Calculated properties

| Crystal | Symmetry | System | measured | Theory | Remark | Result |
|---|---|---|---|---|---|---|
| rock-salt BaS | Fm-3m | gap: HSE06, wavelength: 589, thickness: 500 | - | an independent-particle absorption spectrum (r2SCAN, shifted to HSE06's gap) | - | reciprocal dispersive power 14.4 |
| La2NO(111) | No. 123 | - | - | r²SCAN | - | surface energy per unit area 1.09 J m⁻² |
| InPPd5(112) | No. 123 | - | - | RPBE | - | RPBE Ead(CH3) 1.08 eV |
| In2O3: In2O3 with 3 O removed, in charge state +2, structure 6d53c9 | - | - | - | Our DFT code (PBEsol) | - | E − E_start 0.51 eV |
| CaMg2F6 | Pnma | - | - | r²SCAN | - | enthalpy of formation -3.98 eV/atom |
| CInLu3(100) | No. 221 | - | - | r²SCAN | on the Lu2C side of (100), nearest to Lu | ΔE‡_diss from H2(g) (r²SCAN) 0.02 eV; kinetic barrier to dissociation of surface-bound H2 with the r2SCAN meta-GGA 0.18 eV; H2 dissociation TS energy (r2SCAN) 0.02 eV; adsorption energy ΔE_ads of H2 dissociated into neighboring fragments, calculated with r2SCAN -1.73 eV |
| 4H polytype of SiC containing 10^16.7 Al dopant atoms/cm³ after growth at 2175 °C in a 10^−1 bar hydrogen ambient with anion share 1 | - | - | - | VASP (PBEsol) | hydrogen from H2 or its compound with the anion, whichever gives it the lower chemical potential | log10 of the free hole concentration p in cm⁻³ 16.50; log₁₀ of the concentration of compensating charges in cm⁻³ 14.89; supersaturation (μ − μ_sat) -2.44 eV |
| ZnTe with 10% CdTe, doped with 10^18.8 cm⁻³ P, grown at 1000 °C with anion share 0.1 | - | - | - | Our DFT code (r2SCAN) | - | log10 of the free hole concentration p in cm⁻³ 18.80; log₁₀ of the concentration of compensating charges in cm⁻³ 14.14; supersaturation (μ − μ_sat) -0.860 eV |
| Ruddlesden-Popper Ba2O4Ru | - | - | - | r2SCAN+rVV10 | the magnetic order is undecided | net magnetic moment μ 0.29 μB/atom |
| caustic soda | No. 62 | - | NaOH (Cmcm): density = 2.03 g/cm³, cohesive energy = 999.75 kJ/mol, or 3.4539 eV per atom (enthalpy of atomisation at 298 K) | r²SCAN | - | density 2.24 g/cm3; E_hull (compound itself excluded from the hull) -136 meV atom⁻¹; atomization energy per atom 3.52 eV/atom |
| PbZr3Si4O16 | P-4m2 | - | - | G0W0 from r2SCAN | - | computed G₀W₀ gap 4.03 eV |
| SiO2: α-quartz with 2 N, 1 P and 1 H added, and 1 O and 1 Si removed, in charge state +1, structure 04a622 | - | - | - | r²SCAN | - | E − E_start -2.02 eV |
| K2NiF4-type Ca2SiO4 | I4/mmm | N on O's site | - | the study of a defect (r2SCAN, against HSE06's band edges) | - | energy of formation of the defect with the Fermi energy at the gap centre, in the growth limit that favours it 1.18 eV |
| Ce2N2Po(20-1) | No. 12 | - | - | r2SCAN+rVV10 | - | surface energy per unit area 0.79 J m⁻² |
| kaolinite Al2H4O9Si2 | - | - | - | DD-r2SCANH | - | lowest direct band-to-band transition energy minus band gap in DD-r2SCANH 0.09 eV |
| AlCuGeSe4(001) | No. 82 | against: TiO2 | - | band alignment (HSE06, as a correction to r2SCAN+rVV10) | - | HSE06 conduction band minimum of the most stable surface referenced to the rutile TiO2 CBM 0.86 eV; HSE06 valence band offset Ev(rutile TiO2) − Ev(material) -2.81 eV; lowest energy barrier for charge injection from rutile-phase TiO2 with the HSE06 hybrid functional -2.81 eV |
| Si2TbTc2 | No. 139 | - | - | r²SCAN | 4f moments left out; the magnetic order is undecided | net magnetic moment μ 0.10 μB/atom |
| Al23N5O27 | No. 160 | - | - | r²SCAN | - | volume per atom 9.2 Å³ per atom |
| AlN: AlN with 1 C, 1 Si and 2 H added, and 1 Al and 1 N removed, structure 15f2b9 | - | - | - | Our DFT code (PBEsol) | - | E − E_start -0.14 eV |
| Br6PbTh | No. 174 | - | - | r2SCAN+rVV10 | - | enthalpy of formation -1.62 eV/atom |
| AgI2Li | No. 166 | - | - | r2SCAN+rVV10 | - | net magnetic moment μ 0.00 μB/atom |
| AcGeTl | No. 74 | - | - | r²SCAN | - | net magnetic moment μ 0.00 μB/atom |
| Be9Te6Se2Br2 | P222 | - | - | r2SCAN+rVV10 | - | enthalpy of formation -0.64 eV/atom |
| AlB2-type Ni2Th(11-20) | - | no spin | - | GGA-PBE | - | surface energy per unit area 1.51 J m⁻² |
| CGaMn3 | No. 221 | - | - | r²SCAN | - | density 6.50 g/cm3; E_hull (compound itself excluded from the hull) -8 meV atom⁻¹; atomization energy per atom 4.19 eV/atom; total density of states (TDOS) at EF 0.46 per eV per atom |
| zirconium trisulphide | No. 11 | - | - | r2SCAN+rVV10 | - | energy barrier for interlayer sliding 3.13 meV Å⁻²; interlayer sliding barrier (at the harder gap if there are two) 3.13 meV Å⁻² |
| 10^19.9 cm⁻³ Al-doped Si after growth at 1200 °C in 10^−3.5 bar of hydrogen followed by an anneal at 400 °C | - | - | - | HSE (25% exact exchange in Si, 33% in Ge) defect energies in mass action | - | log10 of the free hole concentration p in cm⁻³ 19.90; log10 of the solid solubility limit in atoms/cm³ 19.73; supersaturation (μ − μ_sat) 0.0903 eV |
| Pa2SbTe | Fm-3m | (110) surface | - | r2SCAN+rVV10 | - | surface energy per unit area 1.21 J m⁻² |
| nickel disilicide | No. 225 | H in an interstitial position (H(i)) | - | r²SCAN | - | binding energy of a single interstitial H atom -1.81 eV; relaxation volume Ω_rel of an interstitial hydrogen atom 4.2 Å^3; net cell magnetic moment change ΔM for one added H atom 0.00 μ_B |
| Ac4AsKTe4 | No. 166 | metal: K | - | r²SCAN | - | lower limit of the electrochemical stability window vs. K 0.07 V; specific capacity for the first step of reduction by potassium 52 mAh/g; oxidative stability limit versus potassium 1.12 V; K capacity of the first oxidation step 17 mAh/g |
| Sr2MgGe2 | Cmcm | (010) surface | - | r²SCAN | - | surface energy per unit area 0.41 J m⁻² |
| GaGeRu2 | No. 4 | - | - | r²SCAN | - | enthalpy of formation -0.28 eV/atom |